{"compound": "amorphous phase of In-Ga-Zn-O with 2:2:1 cation stoichiometry", "system": "O atom (bonded to 2 In and 1 Ga at 1.80 to 2.15 Å), defect-free quenched configuration #6", "method": "HSE06 on r2SCAN geometries", "remark": "such values missed their lab check; a learned potential made the glass", "quadrupole coupling C_Q of ¹⁷O [MHz]": 5.56}
{"compound": "a-InGaZnO4 (low density, 5.53 g/cc)", "system": "O atom (bonded to 2 In and 1 Zn; 2.02 Å from the defect) at an O vacancy (charge 0; the missing O was bonded to 3 In and 1 Zn; nearest metals In at 1.7 Å, Zn at 2.0 Å, In at 2.5 Å, In at 2.9 Å and In at 2.9 Å)", "method": "LAK on r2SCAN geometries", "remark": "such values missed their lab check; a learned potential made the glass", "quadrupole coupling C_Q of ¹⁷O [MHz]": 4.14}
{"compound": "amorphous phase of In-Ga-Zn-O with 1:1:4 cation stoichiometry", "system": "O atom (bonded to 2 Ga and 2 Zn; 3.17 Å from the defect) at an O vacancy (charge 0; the missing O was bonded to 1 In, 1 Ga and 2 Zn; nearest metals Ga at 1.6 Å, Zn at 1.7 Å, In at 2.4 Å, Zn at 2.6 Å and Zn at 3.3 Å)", "method": "LAK on r2SCAN geometries", "remark": "such values missed their lab check; a learned potential made the glass", "quadrupole coupling C_Q of ¹⁷O [MHz]": 2.63}
{"compound": "amorphous oxide of In and Zn in the atomic ratio 1:3", "system": "O atom (bonded to 2 In and 2 Zn; to 2 In and 1 Zn without the defect; 3.36 Å from the defect) at an O vacancy (charge 0; the missing O was bonded to 1 In and 3 Zn; nearest metals Zn at 1.7 Å, In at 1.9 Å, Zn at 2.1 Å, Zn at 2.4 Å and Zn at 3.2 Å)", "method": "DFT (r2SCAN)", "remark": "such values missed their lab check; a learned potential made the glass; it may ionize in a larger cell; the sign means little, as η is near 1", "quadrupole coupling C_Q of ¹⁷O [MHz]": 4.10, "field-gradient asymmetry η": 0.96}
{"compound": "amorphous phase of In-Ga-Zn-O with 2:1:1 cation stoichiometry", "system": "O atom (bonded to 4 In; 3.12 Å from the defect) at an O vacancy (charge 0; the missing O was bonded to 1 In, 1 Ga and 1 Zn; nearest metals Zn at 1.5 Å, Ga at 1.7 Å, In at 2.1 Å, Ga at 2.9 Å and Zn at 3.5 Å)", "method": "HSE06 on r2SCAN geometries", "remark": "such values missed their lab check; a learned potential made the glass", "quadrupole coupling C_Q of ¹⁷O [MHz]": 2.61}
{"compound": "amorphous phase of In-Ga-Zn-O with 2:1:3 cation stoichiometry", "system": "O atom (bonded to 1 In, 1 Ga and 2 Zn; 3.46 Å from the defect) at an O vacancy holding one H (charge +1; as H on metal; the missing O was bonded to 1 In, 1 Ga and 2 Zn; nearest metals Ga at 1.8 Å, Zn at 2.0 Å, Zn at 2.4 Å, In at 2.6 Å and Zn at 3.5 Å)", "method": "DFT (r2SCAN)", "remark": "such values missed their lab check; a learned potential made the glass", "quadrupole coupling C_Q of ¹⁷O [MHz]": 1.76, "field-gradient asymmetry η": 0.22}
{"compound": "amorphous In-Ga-Zn oxide (In:Ga:Zn = 5:1:3)", "system": "O atom (bonded to 3 In and 1 Ga; 3.72 Å from the defect) at interstitial H (charge +1; as a hydroxyl; nearest metals Zn at 2.4 Å, In at 2.5 Å, In at 2.8 Å, In at 3.0 Å and In at 3.1 Å)", "method": "LAK on r2SCAN geometries", "remark": "such values missed their lab check; a learned potential made the glass; the sign means little, as η is near 1", "quadrupole coupling C_Q of ¹⁷O [MHz]": -2.49}
{"compound": "amorphous phase of In-Ga-Zn-O with 3:1:1 cation stoichiometry", "system": "O atom (bonded to 3 In at 2.09 to 2.10 Å), defect-free quenched configuration #3", "method": "LAK on r2SCAN geometries", "remark": "such values missed their lab check; a learned potential made the glass", "quadrupole coupling C_Q of ¹⁷O [MHz]": 5.01}
{"compound": "amorphous oxide of In and Zn in the atomic ratio 1:1", "system": "O atom (bonded to 3 In and 1 Zn at 1.90 to 2.21 Å), defect-free quenched configuration #4", "method": "DFT (r2SCAN)", "remark": "such values missed their lab check; a learned potential made the glass", "quadrupole coupling C_Q of ¹⁷O [MHz]": -1.59, "field-gradient asymmetry η": 0.27}
{"compound": "amorphous oxide of In and Ga in the atomic ratio 1:5", "system": "O atom (bonded to 1 In and 2 Ga; 3.47 Å from the defect) at an O vacancy holding one H (charge +1; as H on metal; the missing O was bonded to 3 Ga; nearest metals Ga at 2.0 Å, Ga at 2.2 Å, Ga at 2.7 Å, Ga at 3.0 Å and Ga at 3.3 Å)", "method": "DFT (r2SCAN)", "remark": "such values missed their lab check; a learned potential made the glass; includes a lasting rearrangement of the glass", "quadrupole coupling C_Q of ¹⁷O [MHz]": 5.84, "field-gradient asymmetry η": 0.70}
{"compound": "amorphous In2O3", "system": "O atom (bonded to 4 In; 3.55 Å from the defect) at an O vacancy holding one H (charge +1; as H on metal; the missing O was bonded to 3 In; nearest metals In at 2.0 Å, In at 2.2 Å, In at 2.5 Å, In at 3.2 Å and In at 3.7 Å)", "method": "LAK on r2SCAN geometries", "remark": "such values missed their lab check; a learned potential made the glass", "quadrupole coupling C_Q of ¹⁷O [MHz]": 2.28}
{"compound": "amorphous phase of In-Ga-Zn-O with 10:1:1 cation stoichiometry", "system": "O atom (bonded to 2 In and 1 Ga at 1.85 to 2.18 Å), defect-free quenched configuration #2", "method": "r2SCAN with semicore states", "remark": "such values missed their lab check; a learned potential made the glass", "quadrupole coupling C_Q of ¹⁷O [MHz]": 2.63}